{"compound": "cubic Tm6YS8", "space_group": "Fm-3m", "method": "r2SCAN", "coherence length without defects in r2SCAN [nm]": 2900, "London penetration depth without defects in r2SCAN [nm]": 50, "product of λ and the phonons' mean square energy in r2SCAN [meV²]": 145, "logarithmic mean energy of the phonons that couple in r2SCAN [meV]": 14.1}
{"compound": "La3Cu9Zn2", "space_group": "Immm", "method": "r2SCAN", "coherence length without defects in r2SCAN [nm]": 442, "London penetration depth without defects [nm]": 65, "product of λ and the phonons' mean square energy in r2SCAN [meV²]": 72, "logarithmic mean energy of the phonons that couple in r2SCAN [meV]": 8.9}
{"compound": "Er2Ni2Si3", "space_group": "Cmcm", "method": "r2SCAN", "coherence length without defects in r2SCAN [nm]": 2345, "London penetration depth without defects in r2SCAN [nm]": 99, "product of λ and the phonons' mean square energy in r2SCAN [meV²]": 228, "logarithmic mean energy of the phonons that couple in r2SCAN [meV]": 20.3, "depairing current density without defects [MA/cm²]": 0.00}
{"compound": "orthorhombic LaBi2", "space_group": "Pnnm", "method": "r2SCAN", "coherence length without defects in r2SCAN [nm]": 1967, "London penetration depth without defects in r2SCAN [nm]": 50, "product of λ and the phonons' mean square energy [meV²]": 37, "logarithmic mean energy of the phonons that couple in r2SCAN [meV]": 7.7}